Calculated properties

We ran PBE0-D3(BJ)//ωB97X-D3(BJ) on the MnI(CO)4 + CO dissociation channel of the isolated MnI(CO)5 molecule (remark: not checked against measurements) and found that its bond dissociation energy at 0 K is 1.36 eV. We ran DFT-HSE06 on interstitial Fe in monoclinic HfO2 in P21/c (remark: a lower state may be missing; this method missed its lab check on levels) and found that its emission FWHM at 300 K for hole capture in charge state +1 is 0.63 eV. When gaseous InCl(NEtMe)⁻ (singlet, anion of: chloro(ethylmethylamido)indium) is calculated with ωB97X-D3(BJ), the d(In–Cl) is 2.569 angstrom, the d(In–N) is 2.141 angstrom and the Cl–In–N interatomic angle is 95 degrees. When decomposition of surface-bound Ru(CH3NC(CH2)NCH3) to adsorbed Ru and adsorbed CH3NC(CH2)NCH3 on ruthenium (10-11) is calculated with optB88-vdW//rev-vdW-DF2 (remark: this method puts whole depositions too far uphill), the ΔE_rxn (species adsorbed separately) is -0.11 eV. When the reaction Co(iPr-dad)2* → Co(iPr-dad)* + iPr-dad* on Si-terminated CoSi2(111) (iPr-dad: 1,4-diisopropyl-1,4-diazabutadiene) is calculated with harmonic transition-state theory on optB88-vdW//rev-vdW-DF2 (remark: the same calculation in rev-vdW-DF2 missed its lab check on barriers; DFT didn't follow the whole path), the log10 of the forward rate constant in s⁻¹ at 200 °C is 7.8, the log10 of the forward rate constant in s⁻¹ at 300 °C is 8.8, the log10 of the forward rate constant in s⁻¹ at 400 °C is 9.6, the lg(k_rev/s⁻¹) at 300 °C, site-normalised, unit coverages is -15.3 and the log10 γ at 300 °C, γ = reaction probability per gas-surface collision is 0.0. When the reaction Br* + H* → HBr(g) (recombinative desorption) at the two atoms of one dimer (Ge-Br and Ge-H) on 2×1-reconstructed Si(001) with all other surface sites terminated by Cl (A_cell = 2.36 nm²) is calculated with r²SCAN+rVV10, the change in the slab's outward dipole per supercell on going from the initial surface to the saddle point is 0.27 e Å, the Hirshfeld charge Q_Hirsh (reacting H, TS) is 0.07 e, the Hirshfeld charge Q_Hirsh (reacting Br, TS) is 0.11 e and the Δμ_⊥ per cell after the step vs. the surface before it (positive outward, any gas product removed) is 0.06 e Å. When Ti on Al's site in Al3Ti in I4/mmm (the 4d Al site, D022 structure) is calculated with DFT-r2SCAN, the defect relaxation volume (256-site supercell) is 3.9 Å^3, the shortest defect–Al distance is 2.73 angstrom and the Q_Bader(Ti), defect atom is 0.82 e. When germanium atom replacing molybdenum in a free-standing 2H-MoTe2 monolayer is calculated with DFT-HSE06 (remark: a lower bound, as the guest's own compounds aren't counted; not checked against measurements), the E_form of the neutral defect, Mo-rich, Ge reference: diamond-structure bulk is 3.45 eV and the E_form of the neutral defect, Te-rich, Ge reference: diamond-structure bulk is 2.45 eV.